compound	symmetry	case	theory	work function [eV]
SrPdSb (strontium palladium antimonide)	I4₁md	(1 0 0) slab, d_slab = 9.0 Å	r²SCAN	3.54
intermetallic SrRhGa (1 0 1)	P4/nmm	d_slab = 7.5 Å	LDA	3.21
HfTa3WC5	I4mm	(110) surface, 4.5 Å film	rev-vdW-DF2	3.76
Hf₃Zr₆N (hafnium zirconium nitride)	Cmc2₁	(1 1 0) slab, d_slab = 8.3 Å	HSE06	3.56